Computed values

| Crystal | Space group | Case | Method | Remark | Result |
|---|---|---|---|---|---|
| NaICl2 | P63/mmc | Se substituting for I, 1 in 8 | SCAN | doubtful: it includes the strain energy of another functional's geometry | energy of substitution 1.38 eV |
| infinite-layer SrCuO2 | P4/mmm | Mo substituting for Sr, 1 in 8 | DFT (r2SCAN) | doubtful: differences from other cells or methods may come from unequal k-meshes, smearings or other settings | maximum local spin moment 1.301 μB |
| In4GaTe5 | Immm | (100) surface, 8.6 Å film | hybrid DFT (HSE06) | - | theoretical E_gap 0.00 eV |
| MgHfN2 | R-3m, #166 | - | PET-OMat-S (machine-learned potential) | - | Voigt–Reuss–Hill shear modulus 127.9 GPa; aggregate Young's modulus Y (VRH) 310.0 GPa; νH 0.211; vL (polycrystal) 6.435 km s⁻¹; isotropic aggregate VS 3.893 km s⁻¹; Debye temperature derived from elastic moduli 570.0 K |
| BaLaNO | R3m, #160 | (11-20)-oriented surface, film 5.7 angstroms in thickness | hybrid DFT (HSE06) | - | theoretical E_gap 1.45 eV |
| WAl3 | Pmm2, #25 | - | DFT (r2SCAN) | - | a-axis lattice constant 2.759 Å; unit cell dimension b 4.577 Å; unit-cell parameter c 4.808 Å |
| TiFe2Al | Fm-3m | (110) surface, 4.1 Å film | DFT-PBEsol | doubtful | magnetic moment per atom 0.53 μB/atom |
| SnBiSe3 | P21/m, #11 | (010)-oriented surface, film 8.1 angstroms in thickness | MS1 | doubtful: it includes the strain energy of another functional's geometry | specific surface energy 0.19 J/m² |